Calculated properties

[ωB97X-D3(BJ)] gas-phase protolysis WH2Cp2 + HCl → WH2CpCl + CpH: length of the newly formed W–Cl bond in the first product = 2.25 Å, Mayer's bond order for the new tungsten-chlorine bond in the first-listed product = 1.12, q_Hirshfeld(W) in product 1 = 0.28 e, H–C internuclear separation for the new bond in the second-listed product = 1.11 Å, Mayer bond order (MBO) of the newly formed H–C bond in the second product = 0.92
[ωB97X-D3(BJ)] precursor complex in the gas-phase ligand metathesis of WOCl4 with SiH(CH3)3 giving WH(O)Cl3 and SiCl(CH3)3, 2S+1 = 1: r_W–Cl (bond cleaved in the reaction) = 2.30 Å, Mayer bond order of the W–Cl bond broken in the reaction = 1.06, r_Si–H (bond cleaved in the reaction) = 1.50 Å, Mayer bond order of the Si–H bond broken in the reaction = 0.67, W–H distance (bond formed in the reaction) = 2.13 Å, MBO of the W–H bond that forms in the reaction = 0.21
[ωB97X-D3(BJ)] exit-channel complex of the gas-phase WO2Cl2 + SiH3 → WO2Cl + SiH3Cl abstraction, calculated as a doublet: r_W–Cl (bond cleaved in the reaction) = 2.52 Å, Mayer bond order of the W–Cl bond broken in the reaction = 0.43, Si–Cl distance (bond formed in the reaction) = 2.14 Å, MBO of the Si–Cl bond that forms in the reaction = 0.86
[ωB97X-D3(BJ)] WF6 + AlCl3 → WClF5 + AlCl2F (gas-phase ligand exchange): length of the newly formed W–Cl bond in the first product = 2.26 Å, Mayer's bond order for the new tungsten-chlorine bond in the first-listed product = 1.21, q_Hirshfeld(W) in product 1 = 0.91 e, Al–F internuclear separation for the new bond in the second-listed product = 1.64 Å, Mayer bond order (MBO) of the newly formed Al–F bond in the second product = 1.15, partial atomic charge of aluminum in the second product (Hirshfeld method) = 0.64 e
[ωB97X-D3(BJ)] proton-transfer transition state of the gas-phase ligand exchange WCl5 + (CH3)3CNH2 → W((CH3)3CNH)Cl4 + HCl, reaction path with spin multiplicity 2: r_W–Cl (breaking bond) = 2.75 Å, W-Cl Mayer bond order (breaking bond) = 0.40, r_H–N (breaking bond) = 1.60 Å, H-N Mayer bond order (breaking bond) = 0.16, length of the forming W–N bond = 1.99 Å, MBO of the forming W–N bond = 1.00
[ωB97X-D3(BJ)] WCl6 + AlH3 → WHCl5 + AlH2Cl (gas-phase ligand exchange): reacting W-Cl bond length in reactant 1 = 2.27 Å, Mayer bond order of the reacting W-Cl bond in the first reactant = 1.17, Hirshfeld charge of W in the first reactant = 0.57 e, d(Al–H) of the reacting bond in the second reactant = 1.59 Å, Al–H Mayer bond order in the second reactant (reacting bond) = 0.95, Hirshfeld atomic charge q(Al) in the second reactant = 0.49 e
[ωB97X-D3(BJ)] the reactant complex of the gas-phase protolysis WOCl4 + HCOOH → WO(HCOO)Cl3 + HCl, singlet: r_W–Cl (bond cleaved in the reaction) = 2.37 Å, Mayer bond order of the W–Cl bond broken in the reaction = 0.88, r_H–O (bond cleaved in the reaction) = 0.99 Å, Mayer bond order of the H–O bond broken in the reaction = 0.89, W–O distance (bond formed in the reaction) = 2.36 Å, MBO of the W–O bond that forms in the reaction = 0.26
[ωB97X-D3(BJ)] reaction intermediate of WOCl4 + Al(CH3)3 → WO(CH3)Cl3 + Al(CH3)2Cl (ligand exchange, gas phase), singlet state, old and new bonds both present: r_W–Cl (bond cleaved in the reaction) = 2.47 Å, Mayer bond order of the W–Cl bond broken in the reaction = 0.62, r_Al–C (bond cleaved in the reaction) = 2.06 Å, Mayer bond order of the Al–C bond broken in the reaction = 0.65, W–C distance (bond formed in the reaction) = 2.52 Å, MBO of the W–C bond that forms in the reaction = 0.47
[ωB97X-D3(BJ)] transition state of the gas-phase ligand exchange WCl5 + SiH3N(CH3)2 → W(N(CH3)2)Cl4 + SiH3Cl, reaction path with spin multiplicity 2: r_W–Cl (breaking bond) = 2.51 Å, W-Cl Mayer bond order (breaking bond) = 0.53, r_Si–N (breaking bond) = 2.10 Å, Si-N Mayer bond order (breaking bond) = 0.52, length of the forming W–N bond = 2.11 Å, MBO of the forming W–N bond = 0.69
[ωB97X-D3(BJ)] gas-phase formation of W(CH3O)Cl4 and HCl from WCl5 and CH3OH by protonolysis: reacting W-Cl bond length in reactant 1 = 2.30 Å, Mayer bond order of the reacting W-Cl bond in the first reactant = 1.10, Hirshfeld charge of W in the first reactant = 0.51 e, d(H–O) of the reacting bond in the second reactant = 0.96 Å, H–O Mayer bond order in the second reactant (reacting bond) = 0.98
[ωB97X-D3(BJ)] gaseous WCl2(OH), name: dichloro(hydroxo)tungsten: central atom–ligand distance d(W–Cl) = 2.269 Å, W–O distance = 1.879 Å, Cl–W–Cl interatomic angle = 123 °, Cl–W–O angle = 118 °
[ωB97X-D3(BJ)] the gas-phase reaction WCl5 + cyclo[NHSiH2NHSiH2] → W(NHSiH2NHSiH2Cl)Cl4, second reactant: a molecular model of a silazane ring of two Si; surface modeled: silicon nitride: W···Cl distance for the cleaved bond in the product = 4.51 Å, Mayer bond order of the broken W-Cl bond in the product = 0.00, r(W–N) for the bond formed in the product = 1.89 Å, MBO(W–N) for the new bond in the product = 1.36, r(Si–Cl) for the bond formed in the product = 2.06 Å, MBO(Si–Cl) for the new bond in the product = 1.11
[ωB97X-D3(BJ)] gas-phase TS for WCl5 + SiH(OSiH3)3 → W(Si(OSiH3)3)Cl4 + HCl, doublet path; second reactant: a molecular model of a hydride; surface modeled: silica (remark: another of the model's groups binds in the highest saddle, which may lie too low): r_W–Cl (breaking bond) = 2.82 Å, W-Cl Mayer bond order (breaking bond) = 0.39, r_H–Si (breaking bond) = 2.05 Å, H-Si Mayer bond order (breaking bond) = 0.13, length of the forming W–Si bond = 2.58 Å, MBO of the forming W–Si bond = 0.77
[ωB97X-D3(BJ)] the transition state of the gas-phase abstraction WCl6 + H → WCl5 + HCl, doublet path: r_W–Cl (breaking bond) = 2.28 Å, W-Cl Mayer bond order (breaking bond) = 1.13, length of the forming H–Cl bond = 2.39 Å, MBO of the forming H–Cl bond = 0.05
[ωB97X-D3(BJ)] gas-phase formation of WClF5 and HF from WF6 and HCl by protonolysis: length of the newly formed W–Cl bond in the first product = 2.26 Å, Mayer's bond order for the new tungsten-chlorine bond in the first-listed product = 1.21, q_Hirshfeld(W) in product 1 = 0.91 e, H–F internuclear separation for the new bond in the second-listed product = 0.93 Å, Mayer bond order (MBO) of the newly formed H–F bond in the second product = 0.97
[ωB97X-D3(BJ)] the transition state of the gas-phase ligand exchange WO2Cl2 + Zn(C2H5)2 → WO2(C2H5)Cl + Zn(C2H5)Cl, singlet path: r_W–Cl (breaking bond) = 2.28 Å, W-Cl Mayer bond order (breaking bond) = 1.05, r_Zn–C (breaking bond) = 1.98 Å, Zn-C Mayer bond order (breaking bond) = 0.87, length of the forming W–C bond = 3.09 Å, MBO of the forming W–C bond = 0.14